[HISS] MgSc2SnO6, slab cut parallel to the (10-10) plane, ca. 9 Å thick, in the ordered crystal's own setting, outermost Sc sites occupied by Ga: ionization energy = 7.43 eV
[r2SCAN+rVV10] (001) SrO2 surface (Immm), d_slab = 9.7 Å: ionization energy = 3.61 eV
[HISS+SOC] (010) SrMg2O3 surface (Immm), d_slab = 4.1 Å (remark: doubtful: it includes the strain energy of another functional's geometry): surface energy = 0.99 J/m2
[GGA-PBEsol] ordered BaAgCuSe0.5S1.5 (Cm) (remark: doubtful): mean electron mass = 0.48 m_e
[r²SCAN] Ag2HgGeTe4 (I-4), platinum replacing silver (site 1 of 2), 1 in every 8 substituted: lattice constant a = 6.362 Å, lattice constant c = 12.65 Å, mean distance from the doped site to its 4 nearest neighbours = 2.602 Å, change in volume per atom = -1.009 %
[v2-sregTM] (010) AuGaSe2 surface (Pna2_1), d_slab = 4.3 Å: theoretical band gap = 2.05 eV
[r²SCAN] Mg3Pb5S8 (Amm2), neutral sulfur-site vacancy (site 6 of 6), 32-atom cell, μi = μi(pure element): defect formation energy = 2.83 eV
[HSE] (110) CaYS2 surface (P4/mmm), d_slab = 8.3 Å (remark: doubtful): work function = 1.92 eV
[HSE] ZrIrIn5 (P4/mmm), yttrium replacing zirconium, 1 in every 4 substituted: density of states within about 0.4 eV of the Fermi level = 0.328 states/eV per atom
[HSE] (11-20) ordered In0.25Al0.75P0.25As0.75 surface (R3m), d_slab = 6.1 Å: theoretical smallest direct gap = 1.112 eV
[r²SCAN] LiYS2 (I4_1/amd): lattice constant a = 5.430 Å, lattice constant c = 11.19 Å
[r²SCAN] BiSbIn6S12 (Pm) (remark: doubtful): hole mass (harmonic mean over directions) = 1.472 m_e